Relaxed structures from a DFT study of these cases:
- an N dangling bond (backed by three Ga) with added H near the interface of Si3N4 on the polar faces of GaN
- an N dangling bond (backed by three Ga) near the interface of Si3N4 on the polar faces of GaN

They can include metastable forms and reference structures, such as a clean host or a free molecule. Learned potentials proposed many of the starting structures, and made any amorphous part.

A periodic cell (Ga75H21N146Si50, charge +2), relaxed in r2SCAN:
292
Lattice="11.4786 0 0 -0.4415 11.4701 0 -0.2932 -0.2245 23.9293" pbc="T T T"
N 10.189 1.25 0.456
N 0.069 6.617 0.549
N 7.023 1.963 0.749
N 9.203 4.411 0.707
N 6.13 4.964 0.744
N 3.878 2.692 0.816
N 10.562 9.644 0.794
N 4.243 11.123 0.831
N 1.724 0.433 0.855
N 0.795 3.567 0.867
N 3.077 5.77 0.855
N 8.322 7.354 0.896
N 5.263 8.079 0.912
N 2.164 8.844 0.899
N 7.421 10.396 0.85
Ga 8.751 2.506 1.278
Ga 10.163 7.841 1.347
Ga 9.238 10.967 1.31
Ga 6.534 0.263 1.376
Ga 0.432 1.677 1.39
Ga 5.721 3.154 1.415
Ga 10.978 4.876 1.447
Ga 4.76 6.264 1.43
Ga 1.81 7.022 1.399
Ga 0.86 10.182 1.43
Ga 2.622 4.087 1.477
Ga 7.848 5.561 1.464
Ga 7.005 8.626 1.512
Ga 3.911 9.323 1.54
Ga 3.362 0.945 1.57
N 6.541 0.191 3.34
N 8.801 2.51 3.27
N 10.115 7.849 3.302
N 9.216 10.944 3.276
N 0.366 1.742 3.351
N 5.667 3.257 3.362
N 2.588 4.003 3.413
N 10.977 4.835 3.355
N 7.878 5.556 3.373
N 4.824 6.316 3.391
N 1.703 7.087 3.373
N 7.013 8.625 3.418
N 3.916 9.37 3.445
N 0.818 10.137 3.391
N 3.475 0.965 3.472
Ga 1.678 0.454 4.038
Ga 10.095 1.24 3.995
Ga 7.018 1.985 3.957
Ga 0.816 3.514 4.013
Ga 9.215 4.276 3.99
Ga 6.111 5.031 4.027
Ga 3.034 5.811 4.005
Ga -0.046 6.608 4.03
Ga 8.355 7.347 4.006
Ga 2.124 8.866 4.044
Ga 10.53 9.652 3.98
Ga 7.456 10.431 3.994
Ga 3.917 2.754 4.064
Ga 5.246 8.088 4.057
Ga 4.364 11.161 4.067
N 7.008 1.99 5.923
N 9.214 4.284 5.935
N 8.342 7.357 5.945
N 10.525 9.658 5.937
N 7.453 10.425 5.944
N 1.687 0.468 5.992
N 10.093 1.233 5.955
N 3.908 2.758 6.001
N 0.811 3.52 5.963
N 6.118 5.039 5.963
N 3.023 5.815 5.961
N -0.069 6.594 5.971
N 5.234 8.105 5.989
N 2.129 8.887 5.986
N 4.351 11.172 6.005
Ga 6.565 0.216 6.606
Ga 3.451 0.975 6.633
Ga 0.376 1.744 6.638
Ga 8.762 2.502 6.587
Ga 5.683 3.253 6.601
Ga 2.576 4.036 6.614
Ga 10.978 4.8 6.597
Ga 7.886 5.568 6.563
Ga 4.789 6.311 6.602
Ga 1.709 7.097 6.603
Ga 10.098 7.889 6.604
Ga 7.007 8.636 6.576
Ga 3.898 9.38 6.614
Ga 0.804 10.159 6.636
Ga 9.213 10.921 6.61
N 8.753 2.512 8.541
N 10.984 4.807 8.548
N 7.878 5.587 8.499
N 4.786 6.309 8.548
N 1.707 7.107 8.542
N 6.996 8.644 8.518
N 6.547 0.208 8.565
N 3.444 0.981 8.589
N 0.383 1.742 8.609
N 5.669 3.252 8.551
N 2.57 4.034 8.568
N 10.1 7.922 8.554
N 3.888 9.374 8.555
N 0.81 10.166 8.608
N 9.21 10.925 8.572
Ga 9.195 4.319 9.129
Ga -0.065 6.62 9.142
Ga 8.328 7.372 9.128
Ga 5.234 8.105 9.136
Ga 10.078 1.242 9.198
Ga 6.991 1.99 9.196
Ga 3.896 2.769 9.208
Ga 0.821 3.531 9.241
Ga 6.128 5.038 9.151
Ga 3.007 5.821 9.189
Ga 2.129 8.876 9.226
Ga 7.442 10.411 9.187
Ga 4.319 11.155 9.175
Ga 1.703 0.46 9.288
Ga 10.538 9.694 9.287
N 8.332 7.401 11.048
N 10.053 1.26 11.142
N 9.177 4.363 11.056
N 6.132 5.014 11.101
N 2.994 5.827 11.132
N -0.079 6.659 11.065
N 5.242 8.083 11.075
N 4.275 11.114 11.122
N 6.982 1.97 11.17
N 3.89 2.78 11.171
N 0.806 3.545 11.238
N 2.135 8.854 11.189
N 7.426 10.411 11.156
N 1.721 0.452 11.296
N 10.547 9.762 11.33
Ga 10.94 4.889 11.646
Ga 6.479 0.159 11.726
Ga 8.763 2.584 11.695
Ga 7.855 5.65 11.721
Ga 4.787 6.29 11.672
Ga 10.073 7.921 11.747
Ga 6.991 8.614 11.713
Ga 3.503 0.993 11.815
Ga 5.668 3.25 11.761
Ga 1.661 7.067 11.807
Ga 3.92 9.301 11.752
Ga 0.336 1.733 11.856
Ga 2.58 4.077 11.884
Ga 9.117 11.016 11.859
Ga 0.916 10.121 12.014
H 0.179 1.52 13.392
H 3.952 1.205 13.476
N 6.072 -0.067 13.558
N 8.928 2.973 13.551
N 10.76 5.222 13.582
N 4.991 6.161 13.567
N 6.969 8.342 13.621
N 8.048 5.81 13.652
N 1.376 7.133 13.732
N 9.967 7.849 13.658
N 5.552 3.184 13.835
N 2.914 4.298 13.755
N 4.033 8.703 13.761
N 8.973 0.007 13.958
H -0.048 4.552 13.988
N 1.546 9.821 13.986
H 6.518 3.422 14.085
Si 9.118 4.598 14.079
H 4.223 9.65 14.123
Si 8.368 7.452 14.175
Si 5.481 7.652 14.195
Si 4.517 4.703 14.273
Si -0.243 6.85 14.254
H 0.397 2.649 14.402
Si 5.475 1.313 14.472
Si 2.358 8.331 14.478
H 9.277 10.977 14.487
Si 8.777 1.726 14.69
Si 6.91 11.188 14.657
N 0.518 3.378 15.115
N 7.18 1.401 15.243
Si 2.141 3.896 15.21
Si 0.845 10.574 15.275
N 1.445 0.788 15.527
N 9.182 4.336 15.747
N 10.617 10.616 15.699
N 3.347 2.732 15.793
N 4.591 0.472 15.907
N 10.026 1.829 15.929
N 5.688 7.687 15.92
N 8.426 7.893 15.912
N 4.644 4.902 15.991
N -0.404 6.784 16.011
Si 10.586 3.447 16.14
N 6.562 10.256 16.055
Si 2.964 1.179 16.237
N 2.754 7.983 16.173
Si -0.189 0.777 16.288
H 9.041 5.121 16.368
N 1.923 5.195 16.385
Si 7.001 8.642 16.505
H 6.588 2.221 16.733
Si 4.58 3.401 16.806
Si 9.792 7.573 16.892
Si 4.337 7.899 16.88
N 1.232 9.992 16.934
Si 5.121 10.867 16.922
Si 0.486 5.715 17.12
Si 3.418 5.377 17.157
Si -0.419 10.172 17.312
N 5.939 2.628 17.44
N 4.179 9.54 17.495
N 11.062 4.158 17.597
Si 2.455 9.097 17.608
N 2.545 1.321 17.882
H 6.827 6.114 17.92
N 11.194 0.251 18.039
N 10.215 8.917 17.953
N 3.605 3.954 18.146
N 9.437 6.405 18.077
N 4.057 6.649 18.077
H 1.978 0.601 18.302
H 9.047 2.069 18.3
N 6.984 8.849 18.272
N 6.5 0.17 18.381
N 0.648 6.68 18.553
Si 7.991 6.003 18.817
Si 6 1.757 18.901
Si 2.823 2.654 18.872
Si 7.079 10.413 19.023
N 9.64 2.167 19.128
Si 10.101 3.843 19.058
Si 10.647 6.398 19.34
N 2.101 8.73 19.344
N 8.439 4.463 19.377
Si 10.363 0.675 19.508
Si 10.185 9.2 19.647
N 4.283 2.006 19.762
Si 4.295 6.144 19.758
Si 6.549 8.074 19.808
N 8.824 10.604 19.786
Si 1.622 7.193 19.942
N 1.626 3.009 20.058
N 5.482 4.836 20.143
N -0.437 4.871 20.071
N 3.798 10.568 20.065
N 6.598 2.522 20.315
N 2.613 5.792 20.251
N 7.598 6.867 20.309
N 4.947 7.735 20.255
N 10.044 7.666 20.285
N 2.15 0.373 20.468
Si 7.211 4.113 20.48
N 0.026 9.916 20.473
Si 1.854 10.079 20.503
Si 1.262 4.616 20.636
N 6.497 9.754 20.597
Si 3.829 0.575 20.674
Si 5.03 3.269 20.719
Si 4.669 9.358 20.815
Si 1.188 1.596 21.083
H -0.317 10.668 21.071
N 11.019 0.984 21.154
Si 8.883 7.325 21.463
Si 8.048 10.215 21.457
N 0.779 7.301 21.562
H 0.325 8.214 21.563
N 8.495 0.339 22.13
N 7.395 4.334 22.205
N 8.574 8.831 22.191
N 2.414 9.732 22.23
N 4.543 3.513 22.331
N 0.869 4.8 22.333
N 4.11 0.854 22.361
N 9.628 5.995 22.369
N 4.029 9.315 22.405
H 5.403 6.046 22.516
Si 9.885 1.334 22.565
N 1.698 2.249 22.591
N 10.179 3.073 22.551
H 7.693 0.61 22.708
Si -0.067 6.208 22.674
Si 9.01 4.401 22.882
Si 5.778 4.685 22.937
Si 3.447 2.326 23.038
Si 0.442 3.355 23.085
Si 3.492 10.794 23.11
H 10.233 9.401 23.7
H 7.987 7.197 23.811
H 4.874 7.938 23.824
H 1.919 8.676 23.798
H 7.134 10.033 23.772

A periodic cell (Ga75H21N146Si50), relaxed in r2SCAN:
292
Lattice="11.4786 0 0 -0.4415 11.4701 0 -0.2932 -0.2245 23.9293" pbc="T T T"
Ga 7.154 8.552 0.173
N 10.18 1.199 0.447
N 0.041 6.62 0.54
N 5.283 8.024 0.593
N 9.19 4.37 0.694
N 1.711 0.414 0.829
N 7.029 1.907 0.771
N 3.854 2.693 0.838
N 0.78 3.556 0.842
N 6.158 4.93 0.766
N 3.097 5.769 0.846
N 8.402 7.22 0.815
N 2.223 8.839 0.825
N 10.581 9.616 0.784
N 4.314 11.077 0.773
N 7.446 10.246 1.058
Ga 8.758 2.469 1.272
Ga 9.243 10.932 1.319
Ga 6.585 0.188 1.394
Ga 0.429 1.657 1.366
Ga 5.72 3.115 1.406
Ga 10.96 4.858 1.427
Ga 4.808 6.26 1.391
Ga 1.815 7.015 1.354
Ga 10.156 7.839 1.394
Ga 4.021 9.291 1.449
Ga 0.893 10.164 1.402
Ga 3.393 0.881 1.468
Ga 2.615 4.084 1.467
Ga 7.848 5.525 1.512
H 7.332 9.711 1.955
N 0.388 1.736 3.336
N 8.822 2.498 3.273
N 10.989 4.826 3.342
N 1.718 7.078 3.336
N 10.139 7.846 3.323
N 9.26 10.94 3.3
N 6.571 0.186 3.37
N 3.501 0.936 3.407
N 5.682 3.244 3.359
N 2.601 4.001 3.404
N 7.897 5.539 3.407
N 4.853 6.321 3.351
N 7.051 8.645 3.435
N 3.956 9.343 3.365
N 0.852 10.114 3.364
Ga 1.71 0.442 3.994
Ga 10.12 1.229 3.993
Ga 7.035 1.972 3.953
Ga 3.929 2.725 4.024
Ga 0.832 3.507 3.996
Ga 9.233 4.263 3.995
Ga 6.12 5.023 4.015
Ga 3.065 5.813 3.968
Ga -0.026 6.598 4.018
Ga 8.334 7.38 3.971
Ga 5.334 8.1 3.997
Ga 2.172 8.85 3.999
Ga 10.56 9.647 3.981
Ga 7.481 10.398 4.025
Ga 4.388 11.138 4.027
N 7.027 1.984 5.927
N 9.237 4.268 5.941
N 3.046 5.803 5.935
N 8.37 7.338 5.947
N 10.554 9.646 5.939
N 1.709 0.454 5.962
N 10.118 1.224 5.958
N 3.923 2.739 5.973
N 0.832 3.509 5.952
N 6.131 5.028 5.956
N -0.041 6.579 5.962
N 5.248 8.091 5.967
N 2.158 8.872 5.953
N 7.481 10.426 5.981
N 4.368 11.153 5.979
Ga 7.026 8.619 6.549
Ga 6.579 0.206 6.597
Ga 3.472 0.957 6.61
Ga 0.402 1.73 6.623
Ga 8.782 2.487 6.585
Ga 5.695 3.242 6.586
Ga 2.601 4.024 6.591
Ga 11.001 4.787 6.59
Ga 7.905 5.559 6.55
Ga 4.807 6.308 6.584
Ga 1.737 7.084 6.583
Ga 10.117 7.872 6.591
Ga 3.926 9.361 6.592
Ga 0.835 10.143 6.613
Ga 9.241 10.912 6.614
N 8.772 2.495 8.541
N 5.681 3.237 8.541
N 11.006 4.79 8.544
N 7.893 5.565 8.495
N 4.801 6.289 8.539
N 1.731 7.089 8.53
N 10.124 7.904 8.548
N 7.01 8.626 8.509
N 3.906 9.356 8.541
N 6.559 0.196 8.562
N 3.461 0.967 8.571
N 0.405 1.728 8.599
N 2.591 4.02 8.554
N 0.834 10.148 8.59
N 9.233 10.91 8.576
Ga 9.216 4.301 9.123
Ga 6.141 5.02 9.147
Ga -0.041 6.603 9.135
Ga 8.346 7.356 9.111
Ga 5.25 8.083 9.128
Ga 10.101 1.228 9.196
Ga 7.005 1.978 9.187
Ga 3.911 2.752 9.209
Ga 0.847 3.516 9.238
Ga 3.028 5.802 9.192
Ga 2.15 8.858 9.215
Ga 7.457 10.393 9.175
Ga 4.331 11.139 9.167
Ga 1.723 0.443 9.278
Ga 10.562 9.677 9.278
N 8.35 7.38 11.033
N 10.072 1.245 11.139
N 9.203 4.341 11.052
N 6.147 4.988 11.103
N 3.009 5.804 11.143
N -0.055 6.637 11.059
N 5.251 8.048 11.072
N 4.282 11.094 11.107
N 6.998 1.961 11.159
N 3.901 2.762 11.171
N 0.832 3.53 11.238
N 2.15 8.833 11.179
N 7.437 10.393 11.151
N 1.729 0.432 11.272
N 10.563 9.743 11.318
Ga 6.483 0.152 11.707
Ga 8.779 2.565 11.697
Ga 10.964 4.87 11.651
Ga 7.876 5.626 11.708
Ga 4.802 6.253 11.698
Ga 10.095 7.9 11.731
Ga 7.002 8.588 11.699
Ga 3.937 9.282 11.743
Ga 5.675 3.224 11.771
Ga 1.678 7.051 11.816
Ga 3.504 0.968 11.851
Ga 0.358 1.716 11.853
Ga 2.604 4.056 11.92
Ga 9.133 10.999 11.857
Ga 0.933 10.106 12.005
H 3.827 1.141 13.448
H 0.215 1.531 13.392
N 6.091 -0.028 13.537
N 8.94 2.95 13.552
N 10.786 5.202 13.59
N 8.075 5.778 13.631
N 5.003 6.099 13.599
N 9.988 7.823 13.634
N 6.974 8.281 13.594
N 1.391 7.126 13.745
N 4.049 8.677 13.744
N 2.931 4.277 13.802
N 9.011 -0.007 13.936
N 5.563 3.138 13.861
H -0.023 4.537 14.007
N 1.557 9.815 13.966
H 6.533 3.381 14.097
Si 9.141 4.572 14.078
Si 8.391 7.419 14.149
H 4.256 9.617 14.119
Si 5.486 7.607 14.191
Si -0.229 6.839 14.27
Si 4.54 4.647 14.351
Si 5.556 1.311 14.543
H 0.426 2.658 14.457
Si 2.374 8.335 14.48
H 9.306 10.963 14.483
Si 6.943 11.169 14.614
Si 8.811 1.711 14.709
N 0.531 3.394 15.163
N 7.225 1.368 15.265
Si 2.153 3.906 15.27
Si 0.872 10.588 15.257
N 1.493 0.796 15.509
N 9.185 4.328 15.748
N 10.647 10.632 15.691
N 3.341 2.732 15.848
N 4.628 0.442 15.895
N 10.069 1.832 15.919
N 5.679 7.642 15.907
N 8.453 7.855 15.864
N 6.573 10.169 15.928
N -0.409 6.791 16.027
N 4.685 4.827 16.086
Si 10.591 3.456 16.179
N 2.788 8.036 16.173
Si -0.129 0.797 16.284
Si 2.996 1.168 16.276
H 9.025 5.123 16.351
N 1.924 5.254 16.411
Si 7.02 8.584 16.443
Si 9.784 7.584 16.91
Si 4.359 7.92 16.9
N 1.268 10.02 16.904
Si 5.249 10.856 16.909
H 6.389 2.041 17.046
Si 4.513 3.333 16.975
Si 3.427 5.388 17.202
Si 0.47 5.753 17.168
Si -0.381 10.192 17.31
N 4.233 9.568 17.534
N 11.044 4.212 17.621
Si 2.495 9.16 17.602
N 5.669 2.345 17.709
H 6.787 6.032 17.81
N 2.57 1.344 17.926
N -0.169 0.31 18.012
N 10.28 8.914 17.963
N 9.369 6.453 18.121
N 4.049 6.69 18.104
N 6.834 0.111 18.172
N 3.476 3.995 18.198
N 7.066 8.764 18.162
H 2.03 0.601 18.341
H 8.734 2.131 18.646
N 0.559 6.751 18.613
Si 7.89 5.972 18.779
Si 2.644 2.726 18.931
Si 7.351 10.359 18.888
Si 5.889 1.261 19.139
N 9.624 2.204 19.134
Si 10.037 3.887 19.054
N 8.326 4.413 19.324
N 2.09 8.842 19.338
Si 10.346 0.686 19.427
Si 10.524 6.529 19.417
N 8.954 10.677 19.531
Si 6.471 8.127 19.72
Si 10.078 9.304 19.655
Si 4.255 6.261 19.823
N 4.946 -0.083 19.945
Si 1.583 7.261 19.942
N 1.266 3.022 19.96
N 3.781 2.295 20.121
N 10.889 4.979 20.091
N 5.408 4.886 20.162
N 7.441 6.831 20.238
N 2.541 5.853 20.271
N 4.868 7.921 20.28
N 6.636 9.751 20.332
N 6.372 2.453 20.357
Si 7.098 4.007 20.43
N 9.81 7.802 20.378
N 2.117 0.309 20.502
Si 1.093 4.646 20.614
N -0.053 9.875 20.609
Si 1.69 10.055 20.582
Si 3.749 0.735 20.788
Si 4.873 3.356 20.752
Si 4.727 9.725 20.798
N 10.974 0.918 21.142
Si 1.113 1.592 21.056
H -0.404 10.703 21.112
Si 8.598 7.302 21.481
N 0.662 7.352 21.55
H 0.136 8.226 21.523
N 3.095 9.857 21.682
Si 7.153 10.132 21.954
N 8.351 0.251 22.21
N 7.367 4.252 22.166
N 0.751 4.82 22.322
N 4.514 3.615 22.414
N 9.507 6.001 22.369
N 7.899 8.609 22.423
N 5.469 10.143 22.401
N 4.052 0.925 22.462
Si 9.811 1.229 22.528
N 1.671 2.295 22.533
N 10.126 3.005 22.527
H 5.539 6.069 22.555
H 7.603 0.766 22.704
Si -0.178 6.228 22.663
Si 8.962 4.333 22.851
Si 5.802 4.671 22.955
Si 3.998 10.82 22.965
Si 3.422 2.391 23.052
Si 0.383 3.34 23.056
H 4.569 7.696 23.594
H 1.96 8.621 23.731
H 10.282 9.387 23.693
H 8.464 6.668 23.839
